crystal	theory	remark	result
the reaction AlHI* → AlH* + I* on Al/Rh-terminated RhAl(110)	harmonic transition-state theory on optB88-vdW//rev-vdW-DF2	the same calculation in rev-vdW-DF2 missed its lab check on barriers	log10 of the backward rate constant in s⁻¹ (300 °C, per site at unit coverages) 6.8
reaction AlH3* + CuI* → AlH3I* + Cu* on Cu(111)	harmonic transition-state theory on RPBE//rev-vdW-DF2	a bond is so stretched that an adsorbate may be little more than its pieces; close to its periodic image, so may depend on the cell's size; the barrier may be too low, as DFT didn't follow the whole path; no saddle was found on the path	log10 of the backward rate constant in s⁻¹ (300 °C, per site at unit coverages) 11.0
the reaction RuH(PF3)2* → Ru(PF3)2* + H* on Ru(0001)	harmonic transition-state theory on r2SCAN+rVV10//rev-vdW-DF2	the same calculation in rev-vdW-DF2 missed its lab check on barriers	log10 of the backward rate constant in s⁻¹ (300 °C, per site at unit coverages) 9.0
reaction Pt(CH3)2(Cp)* → Pt(CH3)2* + (Cp)* on Si-terminated PtSi(011) (axes b < a < c)	harmonic transition-state theory on optB88-vdW//rev-vdW-DF2	the same calculation in rev-vdW-DF2 missed its lab check on barriers; a pose with a barely broken bond is lower; the barrier may be far too high, as the path may not begin at the reactant's lowest pose	log10 of the backward rate constant in s⁻¹ (300 °C, per site at unit coverages) 5.4
surface reaction HF_ads + O_ads → OH_ads + F_ads on Mo(111)	harmonic transition-state theory on r2SCAN+rVV10//rev-vdW-DF2	the same calculation in rev-vdW-DF2 missed its lab check on barriers; a lower minimum than the products' lies just after the saddle	log10 of the backward rate constant in s⁻¹ (300 °C, per site at unit coverages) 3.0
formation of SiBrI* and an adsorbed iodine atom from SiBrI₂* on silicon-terminated C49-type TiSi₂(021) (Miller indices for a < c < b)	harmonic transition-state theory on rev-vdW-DF2	this method missed its lab check on barriers; the surface itself rearranges; further bonds break past the saddle	log10 of the backward rate constant in s⁻¹ (300 °C, per site at unit coverages) 5.6
*Al(CH₃)₂ + *TiCl₄ → *Al(CH₃)₂Cl + *TiCl₃ on Al-terminated Al₃Ti(110)	harmonic transition-state theory on RPBE//rev-vdW-DF2	an adsorbate has partly split; further bonds break past the saddle	log10 of the backward rate constant in s⁻¹ (300 °C, per site at unit coverages) 10.0
the reaction SiHI3* → SiHI2* + I* on Ni/Si-terminated NiSi(010) (axes b < a < c)	harmonic transition-state theory on RPBE//rev-vdW-DF2	a bond is so stretched that an adsorbate may be little more than its pieces; a reactant or product has no intact minimum	log10 of the backward rate constant in s⁻¹ (300 °C, per site at unit coverages) 10.8
elementary step Al(CH₃)₂* + CoCl₂* → Al(CH₃)₂Cl* + CoCl* on Al/Co-terminated CoAl(110)	harmonic transition-state theory on optB88-vdW//rev-vdW-DF2	the same calculation in rev-vdW-DF2 missed its lab check on barriers; the program warned about an electronic state; the saddle has no imaginary mode on a rigid slab; close to its periodic image, so may depend on the cell's size; a lower path, on which other bonds change too, may exist; the barrier may be too low, as DFT didn't follow the whole path	log10 of the backward rate constant in s⁻¹ (300 °C, per site at unit coverages) 5.7
Al(CH₃)₃Cl* fragmentation step giving Al(CH₃)₂Cl* + CH₃* on an Al₃Sc(111) slab with an Al/Sc mixed termination	harmonic transition-state theory on optB88-vdW//rev-vdW-DF2	the same calculation in rev-vdW-DF2 missed its lab check on barriers	log10 of the backward rate constant in s⁻¹ (300 °C, per site at unit coverages) 3.7
scission of surface-bound CNH₂ into surface-bound NH₂ and a carbon adatom on the Al termination of Al₃Ta(110)	harmonic transition-state theory on rev-vdW-DF2	this method missed its lab check on barriers; a lower minimum than the products' lies just after the saddle	log10 of the backward rate constant in s⁻¹ (300 °C, per site at unit coverages) 0.7
reaction Mo(N(CH3)2)4* → Mo(CH3NCH2)(N(CH3)2)3* + H* on Si-terminated tetragonal MoSi2(112)	harmonic transition-state theory on RPBE//rev-vdW-DF2	-	log10 of the backward rate constant in s⁻¹ (300 °C, per site at unit coverages) -1.4; log10 of the reaction probability per collision from the gas (300 °C) -19.5